Computed values

Task: estimate the r2SCAN+rVV10 result for Zn/Mo co-substituted Pca2₁ ZrO2 (Zn on 6.25% of cation sites, Mo on 6.25% of cation sites) (stress-free, Zr28Zn2Mo2O64 SQS supercell, one configuration).
Answer: average Z*_Born(Zn) 2.61 e, average Z*_Born(Zr) 5.41 e, average Z*_Born(Mo) 6.41 e and average Z*_Born(O) -2.65 e

Q: What does rev-vdW-DF2 give for a parallel bilayer of GaS sliding from AbbA BccB to AbbA CaaC stacking (at +4% biaxial strain, sites lettered from the bottom, anions in capitals) (remark: the same calculation in r2SCAN+rVV10 missed its lab check)?
A: The shear domain wall width (Frenkel-Kontorova model) is 3.75 nm.

Q: What does r2SCAN meta-GGA give for Sn on In's site next to a vacancy of In in bixbyite In2O3 (Ia-3) (on the In site with 6 O neighbours at a mean 2.18 Å and the In site with 6 O neighbours at a mean 2.19 Å, net spin 1 μB at charge -1 and 0 μB at charge -2, in a metastable form at charge -2) (remark: one charge is never the lowest (negative U); the host also self-traps holes; such values missed their lab check)?
A: The photoluminescence linewidth at 0 K for recombination of a valence-band hole with the defect in charge state -2 is 0.33 eV.

Task: estimate the ωB97X-D3(BJ) result for a reaction intermediate of NbHCl4 + BH3 → NbH2Cl3 + BH2Cl (ligand exchange, gas phase) (singlet state, old and new bonds both present).
Answer: r(B–Cl) for the bond made in the reaction 1.88 Å and Mayer bond order of the B–Cl bond formed in the reaction 0.89

Q: What does RPBE give for VAl3 (I4/mmm) (D022 structure, in shear on (010) along [100], other stresses relaxed)?
A: The τ_true at shear strain γ = 1.4% is 1.77 GPa, the τ_true at shear strain γ = 3.5% is 4.40 GPa, the τ_true at shear strain γ = 7% is 8.60 GPa, the τ_true at shear strain γ = 10.5% is 12.4 GPa, the τ_true at shear strain γ = 14% is 15.7 GPa and the τ_true at shear strain γ = 17.5% is 18.4 GPa.

Q: What does r2SCAN+rVV10 give for monolayer HfSSe on monolayer HfSe2, Se-Hf-S from the bottom, in AbC AbC stacking (site letters run upward, cations lowercase and anions uppercase, layers constrained to equal in-plane lattice constants) (remark: not checked against measurements)?
A: The vertical separation between the closest atomic planes of neighboring layers is 3.122 Å, the Δφ (electrostatic potential in vacuum, above minus below) is 67.4 mV, the interlayer shear mode frequency in the rigid-layer approximation is 15.1 cm⁻¹, the interlayer breathing mode of rigid layers is 27.8 cm⁻¹ and the 2D electron density lost by the bottom layer to the top layer is 0.13 ×10¹² cm⁻².

Q: What does r2SCAN meta-GGA give for the Ti-N pair (Ti on Al's site and interstitial N) in copper dialuminide (#140) (θ-type cell of 96 sites, r = 4.54 Å, zero common host neighbours, 4 Al around N)?
A: The relaxation volume difference ΔΩ_rel (pair minus sum of isolated defects) is 0.0 Å³, the maximum displacement d_max of the host atoms is 0.17 Å, the net Bader charge of titanium is 1.14 e, the d_min(Ti-Cu) is 2.63 Å, the displacement of Ti from the ideal lattice site is 0.17 Å and the net Bader charge of nitrogen is -2.41 e.

Task: estimate the HSE06 on r2SCAN+rVV10 geometries result for N/H anion-codoped Pca21 ZrO2, N on 1.56% and H on 1.56% of the anion sublattice (Zr32O62NH simulation cell under stress-free conditions, homogeneous 180° switching through the Pbcm structure with oxygen crossing the metal-atom planes).
Answer: calculated band gap Eg (at the transition state) 4.97 eV

Q: What does HSE06 on r2SCAN geometries give for a Ga atom (bonded to 4 O; 3.55 Å from the defect) at an O vacancy (charge 0; the missing O was bonded to 3 Ga; nearest metals Ga at 1.4 Å, Ga at 1.7 Å, Ga at 2.3 Å, Ga at 3.3 Å and Ga at 3.4 Å) in amorphous-phase Ga2O3 (remark: such values missed their lab check; a learned potential made the glass; includes a lasting rearrangement of the glass)?
A: The gallium-71 quadrupolar coupling C_Q is -17.8 MHz.

Q: What does RPBE on r2SCAN+rVV10 geometries give for a shorted capacitor of wurtzite Al0.67Sc0.33N (0001) on Pt(111) and under W-ended WN(0001) (8 cation planes thick, ordered alloy with zigzag chains of the rarer cation, fcc Pt and NiAs-type WN strained to fit the film, abrupt single-domain model, polarized away from the top interface) (remark: the same calculation in HSE06 missed its lab check)?
A: The n-type Schottky barrier with polarisation pointing away from the interface is 0.63 eV, the Φn (P pointing toward the interface) is 2.01 eV, the hole SBH at the interface on the tail side of the polarization vector is 2.43 eV and the hole barrier height for polarization directed toward the interface is 1.05 eV.

Task: estimate the HISS result for a Si dangling bond (backed by two Si and one Ge, a model of the Pb1 centre) near the interface of SiO2/Si0.5Ge0.5(001) strained to Si (1.0 Å into the Si0.5Ge0.5 from interface 1, total charge -1, reaction: Si-H → H in one of that atom's back bonds) (remark: one path at one site in one model; the bonds that change differ from those named; the same calculation in HSE06 missed its lab check).
Answer: energy of the final state relative to the neutral passivated site alone and an electron at the conduction edge of Si0.5Ge0.5 2.26 eV

Task: estimate the rev-vdW-DF2 result for SiH2I2 adsorbed on Si-terminated MnP-type RhSi(011) (axes b < a < c) precovered with 12.6 Si per nm² (slab area 1.58 × 10⁻¹⁴ cm² per cell) (remark: the search may have missed a lower arrangement of the layer).
Answer: net Bader charge of the adsorbate -0.01 e, adsorption-induced work function shift Δφ -0.20 eV and highest harmonic wavenumber of the adsorbate 2186 cm⁻¹

Q: What does r2SCAN meta-GGA give for ZrO2 + 6.25 at.% Mg + 12.5 at.% Nb (cation basis), orthorhombic Pbca, antipolar (stress-free, Zr26Nb4Mg2O64 SQS supercell, one configuration) (remark: not checked against measurements)?
A: The total energy relative to the ferroelectric orthorhombic phase (Pca21) is -2.4 meV per formula unit.

Q: What does PBEsol on r2SCAN+rVV10 geometries give for a free-standing (001) film of 6 cation layers cut from polar orthorhombic (Pca21) ZrO2 (polar axis c, 1×2 cell, with 2 × (OH⁻ added on the positive face and H⁺ added on the negative face), doped with 2 Sc for Zr and 1 O vacancy per 53 Å² cell, dopants in the outermost cation layer at the polarization's negative face) (remark: the same calculation in r2SCAN+rVV10 missed its lab check; the doped film is only metastable with the dopants in the middle; includes a lasting rearrangement of the host with the dopants in the middle; includes a rearrangement of a face with the dopants in the middle)?
A: The energy of segregation from the centre of the film (negative if favourable) is -0.320 eV per Sc.

Q: What does PBEsol on HSE06 geometries give for a S_{O}-Ti_{Hf} pair in baddeleyite-type hafnium dioxide (charge -2, spin 1, on the O site with 3 Hf at a mean 2.08 Å, about C1 symmetry, nucleus: Hf with 6 O at 2.05 to 2.32 Å and 1 S at 2.36 Å, 4.42 Å from the atom with the most spin)?
A: The spin-up minus spin-down electron count in the atom's Voronoi cell is 0.024 electrons.

Q: What does optB88-vdW on rev-vdW-DF2 geometries give for an ordered monolayer of the amine C18H39N (R-NH2 → RNH2*, R = octadecyl) on unmodified platinum (111) (coverage 5 molecules nm⁻², 1 per surface cell) (remark: this kind of calculation missed its lab check; such changes were mostly too negative; noisy by about 0.05 eV)?
A: The work function difference (coated minus uncoated) is -3.66 eV.